Relaxed structures from a DFT study of interstitial H near the interface of HfO2 on GaN(0001)

They can include metastable forms and reference structures, such as a clean host or a free molecule. Learned potentials proposed many of the starting structures, and made any amorphous part.

A periodic cell (Ga75H5Hf36N75O73, net moment 1 μB), relaxed in r2SCAN:
264
Lattice="11.4785 0 0 -0.4415 11.47 0 0.3635 -0.1144 23.3649" pbc="T T T"
N 6.721 0.415 0.073
N 8.951 2.598 0.065
N 5.781 3.37 0.068
N 2.569 3.971 0.101
N 10.982 4.722 0.132
N 4.897 6.373 0.1
N 1.837 7.022 0.119
N 10.253 7.871 0.087
N 1 10.249 0.101
N 0.572 1.583 0.167
N 7.002 8.632 0.195
N 4.169 9.342 0.201
N 8.013 5.633 0.258
N 9.331 10.923 0.315
N 3.673 0.972 0.359
Ga 4.374 4.563 0.709
Ga 0.56 8.426 0.69
Ga 8.818 9.075 0.712
Ga 8.486 0.842 0.774
Ga 10.735 2.908 0.802
Ga 7.55 3.783 0.769
Ga 1.264 5.261 0.785
Ga 9.839 6.105 0.813
Ga 5.843 10.074 0.834
Ga 2.803 10.589 0.757
Ga 5.397 1.621 0.864
Ga 2.248 2.195 0.883
Ga 6.632 6.856 0.931
Ga 3.558 7.6 0.871
Ga -0.335 11.382 0.976
N 8.471 0.759 2.742
N 7.578 3.81 2.742
N 4.447 4.57 2.708
N 1.36 5.314 2.749
N 0.516 8.39 2.694
N 8.884 9.133 2.713
N 2.733 10.662 2.749
N 5.383 1.536 2.796
N 2.27 2.252 2.82
N 10.68 2.999 2.774
N 9.779 6.098 2.768
N 6.665 6.853 2.836
N 3.58 7.616 2.801
N 5.829 9.971 2.789
N -0.373 11.412 2.872
Ga 6.716 0.268 3.421
Ga 3.612 0.974 3.399
Ga 8.905 2.531 3.401
Ga 5.799 3.331 3.386
Ga 2.699 4.054 3.389
Ga 11.087 4.797 3.397
Ga 8.02 5.584 3.415
Ga 4.889 6.33 3.418
Ga 1.8 7.101 3.386
Ga 10.226 7.893 3.369
Ga 7.134 8.661 3.404
Ga 4.059 9.412 3.396
Ga 0.985 10.137 3.413
Ga 9.311 10.908 3.404
Ga 0.506 1.745 3.454
N 5.807 3.306 5.342
N 2.711 4.057 5.349
N 10.217 7.883 5.341
N 6.706 0.234 5.365
N 3.605 0.985 5.351
N 0.499 1.759 5.396
N 8.903 2.523 5.367
N 11.093 4.814 5.362
N 8.007 5.588 5.365
N 4.91 6.351 5.367
N 1.815 7.109 5.35
N 7.134 8.644 5.363
N 4.049 9.399 5.356
N 0.956 10.16 5.367
N 9.327 10.922 5.361
Ga 8.466 0.734 6.01
Ga 5.375 1.508 5.964
Ga 2.279 2.264 5.976
Ga 10.662 3.042 6.029
Ga 7.576 3.8 5.989
Ga 4.477 4.568 5.984
Ga 1.381 5.325 5.99
Ga 9.776 6.101 5.989
Ga 6.678 6.867 6.001
Ga 3.58 7.623 5.995
Ga 0.496 8.382 6
Ga 8.895 9.145 6.019
Ga 5.811 9.916 5.996
Ga 2.725 10.671 5.99
Ga 11.096 11.434 5.992
N 11.534 -0.014 7.948
N 5.386 1.49 7.905
N 2.282 2.263 7.923
N 7.583 3.791 7.942
N 4.492 4.567 7.929
N 9.747 6.093 7.945
N 5.803 9.907 7.947
N 2.72 10.674 7.94
N 8.469 0.72 7.965
N 10.672 3.051 8.006
N 1.397 5.314 7.951
N 6.668 6.873 7.965
N 3.571 7.622 7.961
N 0.49 8.402 7.952
N 8.895 9.15 7.981
Ga 3.621 0.996 8.534
Ga 5.807 3.269 8.53
Ga 2.734 4.039 8.543
Ga 6.692 0.212 8.583
Ga 0.533 1.752 8.594
Ga 8.894 2.502 8.58
Ga 11.096 4.859 8.633
Ga 7.99 5.589 8.578
Ga 4.899 6.352 8.593
Ga 1.805 7.114 8.604
Ga 10.2 7.871 8.642
Ga 7.126 8.659 8.635
Ga 4.043 9.404 8.593
Ga 0.942 10.188 8.56
Ga 9.354 10.924 8.641
H 0.011 6.603 9.49
N 6.697 0.2 10.531
N 3.642 1.004 10.458
N 5.813 3.252 10.457
N 2.765 4.032 10.484
N 7.978 5.583 10.532
N 0.933 10.192 10.499
N 0.566 1.756 10.571
N 8.889 2.477 10.553
N 4.881 6.352 10.562
N 1.813 7.118 10.618
N 10.168 7.89 10.634
N 7.111 8.679 10.591
N 4.03 9.415 10.55
N 9.374 10.934 10.61
N 11.099 4.835 10.687
Ga 2.37 2.262 11.129
Ga 10.668 3.007 11.082
Ga 7.547 3.779 11.051
Ga 4.528 4.525 11.124
Ga 6.669 6.892 11.144
Ga 0.465 8.45 11.137
Ga 2.706 10.715 11.082
Ga 8.436 0.668 11.173
Ga 5.394 1.491 11.158
Ga 1.473 5.269 11.155
Ga 3.579 7.658 11.202
Ga 11.578 -0.027 11.26
Ga 9.691 6.113 11.318
Ga 5.767 9.942 11.274
Ga 8.86 9.17 11.364
O 10.592 2.786 12.934
O 7.514 3.667 12.919
O 4.819 4.226 12.949
H 8.834 9.26 12.914
O 2.503 11.024 12.865
O 5.366 1.284 12.961
O 2.508 2.381 13.022
O 2.083 5.261 12.958
O 6.41 6.899 12.986
O 0.623 8.628 13.008
O 0.332 0.079 13.132
O 8.302 0.608 13.098
O 9.22 6.225 13.087
O 3.393 7.874 13.087
O 5.636 9.928 13.133
Hf 8.812 2.465 13.912
Hf 1.542 7.044 13.891
Hf 0.701 1.932 13.988
Hf 6.468 5.105 14.087
Hf 3.92 0.828 14.163
Hf 5.143 8.038 14.187
Hf 1.233 10.197 14.343
Hf 3.373 4.349 14.352
O 4.719 6.035 14.619
Hf 6.883 11.081 14.635
O 11.442 5.981 14.675
Hf 9.435 6.186 15.023
O 6.822 9.003 14.973
O 8.942 4.105 15.061
O 1.879 0.807 15.16
O 1.494 3.413 15.198
O 3.088 10.449 15.168
O 10.463 1.843 15.372
O 2.425 5.918 15.43
O 5.568 0.393 15.543
O 7.754 1.702 15.526
O 3.984 2.534 15.456
O 1.461 8.276 15.482
O 7.438 6.331 15.582
O 6.037 4.097 15.771
O -0.148 10.159 15.804
O 8.554 10.722 15.867
O 4.301 8.382 16.118
O 9.699 7.94 16.233
Hf 0.703 4.947 16.325
Hf 10.715 0.179 16.674
Hf 6.009 2.226 16.698
Hf 7.837 8.84 16.655
Hf 9.37 3.137 16.913
O 9.994 5.255 16.857
Hf 4.2 10.395 16.854
Hf 2.521 2.214 17.042
Hf 2.988 7.134 17.002
O 6.246 10.177 17.123
Hf 0.001 8.592 17.188
O 4.658 5.859 17.304
O 2.433 4.35 17.363
Hf 6.683 5.464 17.421
O 0.721 6.593 17.518
O 0.849 1.194 17.553
O 7.539 3.452 17.59
O 11.398 3.591 17.6
O 3.555 0.517 17.704
O 6.895 7.51 17.91
O 2.06 8.909 17.862
O 9.802 1.431 18.045
O 4.432 2.834 18.099
O 10.647 10.208 18.199
O 6.121 0.924 18.345
O 8.21 9.582 18.66
Hf 3.832 4.735 18.797
O 8.43 5.808 18.804
O 4.437 9.835 18.842
Hf 10.407 5.632 18.856
O 3.078 6.728 19.066
O 10.43 7.664 19.116
Hf 11.533 2.261 19.19
O 5.872 4.857 19.25
Hf 6.39 10.575 19.155
O 2.142 2.71 19.317
Hf 4.324 1.155 19.619
O 10.069 3.724 19.621
Hf 7.927 7.594 19.708
Hf 2.86 8.94 19.712
Hf 9.651 10.488 19.95
O 11.404 0.575 20.322
O 2.355 10.735 20.348
O 8.363 0.176 20.427
O 6.449 8.928 20.434
O 5.712 0.063 20.736
O 5.543 2.513 20.689
O 1.362 5.123 20.703
O 1.352 7.903 20.831
O 3.901 4.707 20.952
O 9.043 8.756 21.002
O 10.066 5.905 21.061
O 4.004 7.928 21.118
Hf 6.155 4.418 21.162
O 6.903 6.465 21.168
O 11.175 9.871 21.238
O 2.96 1.495 21.335
O 11.675 2.867 21.282
O 7.931 3.425 21.26
Hf 10.844 7.841 21.295
Hf 2.142 3.351 21.426
Hf 2.635 6.444 21.404
Hf 7.09 1.342 21.491
Hf 1.448 -0.048 21.617
Hf 9.986 3.93 21.658
Hf 5.787 8.027 22.049
H 8.273 5.758 22.631
H 3.992 0.962 22.706
H 9.798 10.811 22.669

A periodic cell (Ga75H5Hf36N75O73, net moment 1 μB), relaxed in r2SCAN:
264
Lattice="11.4785 0 0 -0.4415 11.47 0 0.3635 -0.1144 23.3649" pbc="T T T"
N 8.95 2.588 0.039
N 6.718 0.415 0.07
N 5.776 3.363 0.053
N 2.57 3.96 0.089
N 4.89 6.366 0.082
N 1.84 7.02 0.091
N 10.253 7.867 0.1
N 1.004 10.25 0.091
N 0.575 1.566 0.156
N 10.978 4.72 0.154
N 6.993 8.636 0.179
N 4.166 9.339 0.199
N 8.015 5.633 0.27
N 9.331 10.927 0.303
N 3.673 0.967 0.36
Ga 7.546 3.768 0.74
Ga 4.372 4.557 0.702
Ga 0.577 8.427 0.664
Ga 8.804 9.084 0.679
Ga 8.481 0.838 0.768
Ga 10.735 2.884 0.772
Ga 1.278 5.262 0.756
Ga 9.84 6.104 0.821
Ga 5.836 10.075 0.829
Ga 2.803 10.586 0.758
Ga 5.394 1.616 0.864
Ga 2.247 2.19 0.879
Ga 6.617 6.863 0.906
Ga 3.554 7.595 0.861
Ga -0.335 11.37 0.976
N 8.466 0.757 2.738
N 10.677 2.961 2.746
N 7.567 3.782 2.712
N 4.45 4.565 2.703
N 1.385 5.314 2.721
N 0.54 8.395 2.667
N 8.865 9.152 2.683
N 5.378 1.53 2.796
N 2.268 2.248 2.817
N 9.776 6.094 2.835
N 6.641 6.865 2.811
N 3.574 7.614 2.796
N 5.824 9.971 2.786
N 2.734 10.661 2.751
N -0.373 11.398 2.873
Ga 11.14 4.734 3.313
Ga 7.94 5.557 3.334
Ga 10.245 7.967 3.282
Ga 6.712 0.265 3.424
Ga 3.61 0.971 3.403
Ga 8.903 2.523 3.396
Ga 5.79 3.319 3.388
Ga 2.708 4.047 3.393
Ga 4.875 6.329 3.418
Ga 1.801 7.098 3.387
Ga 7.128 8.665 3.398
Ga 4.058 9.41 3.397
Ga 0.994 10.136 3.423
Ga 9.305 10.916 3.406
Ga 0.511 1.727 3.457
N 5.809 3.304 5.345
N 11.123 4.782 5.311
N 7.968 5.575 5.314
Ga 9.775 6.105 5.347
N 10.229 7.933 5.286
N 6.707 0.233 5.369
N 3.604 0.984 5.356
N 0.498 1.755 5.399
N 8.904 2.525 5.364
N 2.707 4.06 5.357
N 4.911 6.35 5.368
N 1.809 7.105 5.357
N 7.138 8.641 5.36
N 4.05 9.397 5.358
N 0.956 10.15 5.38
N 9.326 10.921 5.365
Ga 8.465 0.734 6.018
Ga 5.374 1.505 5.971
Ga 2.278 2.263 5.986
Ga 10.659 3.032 6.039
Ga 7.577 3.791 5.996
Ga 4.478 4.567 5.991
Ga 1.384 5.329 6.013
Ga 6.674 6.874 6.009
Ga 3.581 7.623 6.002
Ga 0.501 8.375 6.026
Ga 8.887 9.15 6.03
Ga 5.81 9.915 6.002
Ga 2.727 10.669 5.999
Ga 11.096 11.429 6.003
H 9.902 6.118 7.267
N 5.388 1.49 7.913
N 2.281 2.267 7.934
N 7.591 3.802 7.949
N 4.492 4.569 7.937
N 2.72 10.671 7.948
N 11.537 -0.023 7.96
N 8.47 0.726 7.974
N 10.676 3.049 8.016
N 1.377 5.326 7.986
N 6.681 6.87 7.974
N 3.574 7.622 7.967
N 0.477 8.375 7.99
N 8.898 9.151 7.994
N 5.808 9.906 7.955
N 9.79 6.1 8.276
Ga 3.622 0.996 8.542
Ga 5.807 3.268 8.541
Ga 6.694 0.212 8.594
Ga 0.538 1.741 8.609
Ga 8.896 2.505 8.602
Ga 2.737 4.042 8.561
Ga 7.949 5.576 8.649
Ga 4.9 6.353 8.605
Ga 1.817 7.115 8.63
Ga 4.047 9.405 8.604
Ga 0.947 10.181 8.578
Ga 11.153 4.792 8.746
Ga 10.21 7.949 8.749
Ga 7.128 8.661 8.654
Ga 9.353 10.934 8.658
N 6.703 0.199 10.542
N 3.646 1.003 10.466
N 5.818 3.252 10.467
N 2.772 4.033 10.501
N 0.938 10.19 10.516
N 0.569 1.756 10.587
N 8.896 2.481 10.573
N 7.968 5.58 10.585
N 4.881 6.355 10.575
N 1.797 7.112 10.618
N 7.12 8.68 10.609
N 4.034 9.414 10.561
N 9.378 10.932 10.628
N 11.12 4.843 10.732
N 10.185 7.895 10.69
Ga 2.376 2.261 11.142
Ga 10.676 3.01 11.115
Ga 7.546 3.77 11.087
Ga 4.535 4.527 11.14
Ga 2.711 10.716 11.094
Ga 8.44 0.668 11.192
Ga 5.397 1.49 11.163
Ga 1.488 5.272 11.189
Ga 6.662 6.9 11.171
Ga 3.569 7.657 11.206
Ga 0.479 8.45 11.168
Ga 11.583 -0.027 11.278
Ga 5.77 9.943 11.287
Ga 9.698 6.115 11.35
Ga 8.867 9.173 11.401
H 8.813 9.283 12.949
O 2.508 11.026 12.876
O 5.37 1.294 12.966
O 2.518 2.374 13.034
O 10.597 2.788 12.961
O 7.516 3.658 12.95
O 4.835 4.237 12.966
O 2.109 5.264 12.984
O 6.409 6.915 13.009
O 0.634 8.636 13.036
O 8.303 0.61 13.118
O 9.206 6.221 13.115
O 3.39 7.875 13.094
O 5.634 9.937 13.149
O 0.339 0.08 13.151
Hf 8.818 2.461 13.938
Hf 1.55 7.044 13.91
Hf 0.712 1.934 14.002
Hf 6.484 5.119 14.1
Hf 3.928 0.835 14.166
Hf 5.137 8.05 14.198
Hf 3.397 4.359 14.378
Hf 1.243 10.201 14.359
O 4.728 6.045 14.639
O 11.449 5.978 14.688
Hf 6.892 11.076 14.653
Hf 9.445 6.181 15.047
O 6.825 8.999 14.982
O 8.946 4.105 15.084
O 1.888 0.811 15.18
O 1.507 3.416 15.207
O 3.1 10.451 15.174
O 10.471 1.841 15.39
O 5.576 0.403 15.546
O 3.995 2.537 15.468
O 2.432 5.923 15.452
O 1.471 8.275 15.504
O 7.768 1.701 15.555
O 7.45 6.34 15.605
O 6.043 4.106 15.781
O -0.142 10.157 15.817
O 8.563 10.712 15.875
O 4.307 8.392 16.134
Hf 0.712 4.944 16.338
O 9.706 7.937 16.251
Hf 10.717 0.175 16.682
Hf 6.012 2.233 16.705
Hf 7.84 8.83 16.661
Hf 9.372 3.134 16.935
O 10.007 5.246 16.877
Hf 4.213 10.41 16.857
Hf 2.518 2.209 17.045
Hf 2.993 7.149 17.014
O 6.259 10.185 17.123
Hf 0.005 8.595 17.2
O 4.663 5.867 17.311
O 2.439 4.347 17.372
Hf 6.691 5.468 17.433
O 0.714 6.589 17.541
O 0.854 1.177 17.568
O 7.539 3.456 17.606
O 11.418 3.571 17.595
O 3.558 0.52 17.706
O 6.892 7.515 17.925
O 2.054 8.913 17.876
O 9.806 1.423 18.06
O 4.437 2.836 18.105
O 10.652 10.208 18.212
O 6.117 0.922 18.346
O 8.215 9.583 18.666
Hf 3.842 4.737 18.791
O 8.439 5.817 18.808
O 4.441 9.84 18.842
Hf 10.422 5.643 18.866
O 3.08 6.731 19.075
O 10.421 7.671 19.134
Hf 11.538 2.255 19.192
Hf 6.395 10.58 19.157
O 2.149 2.694 19.318
O 5.876 4.865 19.258
Hf 4.32 1.16 19.622
O 10.071 3.725 19.609
Hf 7.934 7.598 19.714
Hf 2.858 8.967 19.717
Hf 9.65 10.492 19.957
O 11.396 0.582 20.338
O 2.357 10.762 20.342
O 8.359 0.181 20.427
O 6.45 8.933 20.431
O 5.71 0.067 20.739
O 5.544 2.52 20.685
O 1.349 5.127 20.681
O 1.343 7.915 20.816
O 3.892 4.71 20.945
O 9.042 8.765 21.018
O 10.066 5.906 21.072
O 3.995 7.948 21.116
Hf 6.151 4.426 21.169
O 6.906 6.471 21.171
O 11.178 9.876 21.243
O 2.965 1.503 21.347
O 11.679 2.877 21.285
O 7.93 3.441 21.257
Hf 10.843 7.848 21.297
Hf 2.151 3.356 21.413
Hf 2.63 6.45 21.367
Hf 7.085 1.348 21.491
Hf 1.446 -0.035 21.622
Hf 9.98 3.929 21.645
Hf 5.778 8.034 22.038
H 8.299 5.765 22.642
H 3.993 0.956 22.706
H 9.804 10.835 22.657

A periodic cell (Ga75H5Hf36N75O73, net moment 1 μB), relaxed in r2SCAN:
264
Lattice="11.4785 0 0 -0.4415 11.47 0 0.3635 -0.1144 23.3649" pbc="T T T"
N 8.945 2.588 0.044
N 6.723 0.408 0.072
N 0.569 1.562 0.142
N 5.79 3.348 0.055
N 2.567 3.964 0.112
N 4.909 6.361 0.075
N 1.839 7.013 0.126
N 10.251 7.873 0.073
N 1.005 10.247 0.091
N 10.986 4.719 0.152
N 8.012 5.622 0.238
N 7.004 8.625 0.194
N 4.177 9.338 0.191
N 3.682 0.953 0.347
N 9.331 10.916 0.315
Ga 4.389 4.552 0.681
Ga 0.556 8.43 0.667
Ga 8.816 9.071 0.712
Ga 8.484 0.834 0.771
Ga 2.249 2.168 0.85
Ga 10.732 2.885 0.769
Ga 7.553 3.774 0.764
Ga 1.267 5.254 0.785
Ga 9.83 6.113 0.787
Ga 3.575 7.593 0.845
Ga 5.847 10.069 0.831
Ga 2.806 10.575 0.753
Ga 5.4 1.607 0.867
Ga 6.637 6.849 0.926
Ga -0.336 11.367 0.974
N 8.469 0.749 2.74
N 10.672 2.966 2.744
N 7.587 3.804 2.739
N 4.478 4.564 2.677
N 9.76 6.108 2.743
N 0.5 8.403 2.669
N 8.883 9.127 2.714
N 2.733 10.646 2.748
N 5.383 1.528 2.799
N 2.269 2.213 2.788
N 1.365 5.306 2.808
N 6.667 6.847 2.833
N 3.605 7.615 2.776
N 5.832 9.966 2.788
N -0.374 11.405 2.871
Ga 2.758 3.99 3.299
Ga 11.016 4.769 3.311
Ga 1.818 7.165 3.306
Ga 6.717 0.26 3.426
Ga 3.617 0.953 3.4
Ga 0.505 1.733 3.449
Ga 8.901 2.515 3.404
Ga 5.815 3.319 3.388
Ga 8.014 5.58 3.422
Ga 4.896 6.322 3.414
Ga 10.223 7.889 3.372
Ga 7.134 8.656 3.407
Ga 4.069 9.409 3.398
Ga 0.982 10.137 3.421
Ga 9.309 10.901 3.407
N 5.812 3.301 5.345
N 2.753 4.011 5.288
N 11.056 4.795 5.312
N 1.826 7.142 5.302
N 10.221 7.873 5.349
N 6.705 0.229 5.37
N 3.604 0.974 5.354
N 0.5 1.754 5.393
N 8.907 2.516 5.371
Ga 1.394 5.308 5.37
N 8.018 5.585 5.378
N 4.909 6.343 5.365
N 7.134 8.638 5.366
N 4.05 9.39 5.36
N 0.953 10.146 5.379
N 9.327 10.915 5.365
Ga 8.465 0.727 6.018
Ga 5.375 1.501 5.97
Ga 2.276 2.246 5.982
Ga 10.663 3.028 6.04
Ga 7.581 3.795 5.998
Ga 4.489 4.565 5.99
Ga 9.781 6.101 6.018
Ga 6.681 6.863 6.01
Ga 3.59 7.617 6.006
Ga 0.488 8.372 6.025
Ga 8.893 9.141 6.027
Ga 5.812 9.911 6.003
Ga 2.724 10.659 5.999
Ga 11.093 11.426 6.001
H 1.201 5.408 7.272
N 5.379 1.489 7.913
N 2.274 2.27 7.929
N 4.475 4.567 7.934
N 2.711 10.668 7.95
N 11.531 -0.016 7.958
N 8.464 0.715 7.973
N 10.666 3.051 8.018
N 7.581 3.794 7.953
N 9.773 6.093 7.988
N 6.663 6.87 7.974
N 3.564 7.62 7.973
N 0.483 8.374 7.99
N 8.891 9.148 7.99
N 5.8 9.906 7.955
N 1.355 5.337 8.274
Ga 3.616 0.99 8.543
Ga 5.804 3.268 8.54
Ga 6.688 0.211 8.594
Ga 0.526 1.749 8.615
Ga 8.883 2.493 8.595
Ga 2.757 4.009 8.604
Ga 7.987 5.592 8.595
Ga 4.896 6.35 8.611
Ga 7.122 8.659 8.646
Ga 4.045 9.408 8.607
Ga 0.932 10.184 8.579
Ga 1.827 7.185 8.708
Ga 10.188 7.875 8.672
Ga 9.349 10.922 8.655
Ga 11.007 4.823 8.76
N 6.693 0.199 10.542
N 3.636 1.001 10.467
N 5.806 3.254 10.467
N 2.765 4.027 10.531
N 7.969 5.585 10.547
N 0.924 10.192 10.518
N 0.559 1.761 10.591
N 8.886 2.475 10.568
N 4.867 6.353 10.58
N 10.173 7.873 10.637
N 7.108 8.679 10.601
N 4.026 9.413 10.565
N 9.371 10.931 10.623
N 11.079 4.85 10.741
N 1.791 7.127 10.671
Ga 10.659 3.01 11.116
Ga 7.542 3.777 11.062
Ga 2.699 10.713 11.096
Ga 8.432 0.665 11.189
Ga 5.389 1.49 11.165
Ga 2.367 2.252 11.157
Ga 4.529 4.526 11.157
Ga 1.464 5.271 11.192
Ga 6.658 6.895 11.154
Ga 3.57 7.661 11.233
Ga 0.446 8.455 11.17
Ga 11.571 -0.024 11.279
Ga 5.764 9.942 11.288
Ga 9.674 6.121 11.352
Ga 8.864 9.16 11.368
O 7.51 3.667 12.929
H 8.839 9.252 12.919
O 2.497 11.026 12.879
O 5.36 1.292 12.968
O 2.511 2.367 13.045
O 10.586 2.793 12.963
O 4.831 4.234 12.978
O 2.099 5.265 12.987
O 6.397 6.909 12.995
O 0.606 8.642 13.039
O 8.295 0.613 13.117
O 9.176 6.232 13.114
O 3.385 7.888 13.114
O 5.628 9.939 13.148
O 0.327 0.087 13.152
Hf 8.803 2.47 13.93
Hf 1.539 7.052 13.903
Hf 0.7 1.939 14.007
Hf 6.486 5.119 14.097
Hf 3.914 0.838 14.168
Hf 5.14 8.049 14.204
Hf 3.394 4.369 14.388
Hf 1.228 10.205 14.361
O 4.726 6.05 14.64
O 11.435 5.985 14.679
Hf 6.878 11.086 14.651
Hf 9.432 6.196 15.043
O 6.824 9.008 14.979
O 8.913 4.118 15.075
O 1.872 0.815 15.185
O 1.497 3.422 15.21
O 3.084 10.46 15.182
O 10.456 1.858 15.392
O 2.422 5.935 15.448
O 5.563 0.408 15.549
O 7.751 1.71 15.547
O 3.985 2.539 15.473
O 1.458 8.282 15.502
O 7.436 6.351 15.602
O 6.027 4.112 15.778
O 11.325 10.165 15.819
O 8.554 10.727 15.874
O 4.299 8.398 16.135
O 9.697 7.947 16.247
Hf 0.701 4.954 16.331
Hf 10.708 0.186 16.683
Hf 5.999 2.239 16.704
Hf 7.834 8.844 16.66
Hf 9.358 3.145 16.927
O 9.993 5.255 16.862
Hf 4.202 10.415 16.861
Hf 2.513 2.217 17.05
Hf 2.982 7.155 17.014
O 6.25 10.193 17.122
Hf -0.003 8.602 17.202
O 4.65 5.873 17.313
O 2.432 4.354 17.366
Hf 6.677 5.477 17.428
O 0.709 6.595 17.534
O 0.841 1.199 17.567
O 7.526 3.464 17.601
O 11.398 3.6 17.608
O 3.546 0.525 17.716
O 6.885 7.525 17.921
O 2.048 8.918 17.882
O 9.794 1.436 18.057
O 4.424 2.841 18.111
O 10.646 10.22 18.212
O 6.109 0.929 18.346
O 8.21 9.596 18.661
Hf 3.826 4.743 18.797
O 8.431 5.821 18.797
O 4.44 9.843 18.845
Hf 10.412 5.638 18.857
O 3.071 6.737 19.078
O 10.419 7.673 19.119
Hf 11.523 2.269 19.195
Hf 6.392 10.589 19.158
O 2.128 2.724 19.324
O 5.864 4.871 19.255
Hf 4.321 1.161 19.628
O 10.052 3.731 19.616
Hf 7.935 7.606 19.704
Hf 2.864 8.96 19.723
Hf 9.645 10.505 19.957
O 11.399 0.589 20.334
O 8.357 0.193 20.428
O 6.453 8.941 20.432
O 2.367 10.759 20.352
O 5.711 0.074 20.742
O 5.541 2.526 20.689
O 1.348 5.14 20.697
O 1.352 7.922 20.838
O 3.887 4.713 20.954
O 9.041 8.774 21.006
O 10.065 5.913 21.06
O 4.005 7.937 21.121
Hf 6.149 4.432 21.161
O 6.914 6.474 21.159
O 11.177 9.882 21.235
O 2.957 1.514 21.341
O 11.662 2.886 21.282
O 7.925 3.442 21.251
Hf 10.841 7.854 21.286
Hf 2.131 3.363 21.417
Hf 2.631 6.453 21.391
Hf 7.085 1.359 21.5
Hf 1.445 -0.036 21.619
Hf 9.966 3.939 21.649
Hf 5.797 8.033 22.04
H 8.256 5.752 22.615
H 4.017 0.933 22.693
H 9.798 10.803 22.668
